1. monoclinic Cd2Li3SbO6(10-1) slab (C2/m, No. 12): r²SCAN (remark: with the NH3 split) adsorption energy of NH3 on a metal or metalloid ion -0.92 eV, adsorption energy of H2O on a metal or metalloid ion less that of NH3 0.07 eV
2. hexagonal V3TaTe8 (P-6m2, No. 187): r2SCAN+rVV10 volume 26.4 Å³/atom
3. orthorhombic Co4Mn3Ge6(010) slab (Cmm2, No. 35): r²SCAN surface energy 1.45 J/m2
4. orthorhombic KGeON (Pca21, No. 29): r²SCAN depth of the self-trapped hole's level 1.25 eV, hole self-trapping energy 0.41 eV
5. B20 AlPt(210) slab (P213, No. 198): LDA surface energy 2.07 J/m2
6. cubic MoHf (Pm-3m, No. 221): r2SCAN+rVV10 energy of formation 0.06 eV/atom
7. triclinic RuTi8Ga7F48 (P-1, No. 2): r2SCAN+U density 3.88 g/cm³, energy above competing phases 33 meV/atom
8. tetragonal GaLaSi (I41md, No. 109): r2SCAN+rVV10 elongation of the equilibrium shape 1.05, flatness of the equilibrium shape 1, mean surface energy of the equilibrium shape 1.167 J/m², formation energy of a 5 nm particle -0.620 eV per atom, sphericity of the equilibrium shape 0.94
9. rhombohedral Mg17Ba2 (R-3m, No. 166): r2SCAN+rVV10 energy of formation -0.07 eV/atom
10. orthorhombic Sn2Ca5 (Cccm, No. 66): r²SCAN energy of formation -0.61 eV/atom
11. cubic Ga16Ir7Sc6(110) slab (Fm-3m, No. 225): r²SCAN surface energy 1.28 J/m2
12. orthorhombic Zn2SiO4 (Pbca, No. 61), He at an interstitial site (He_i): r²SCAN binding energy of one added He atom -1.02 eV, volume that one added He atom takes up 3.8 Å³, change of the cell's net moment with one He atom added 0.00 μB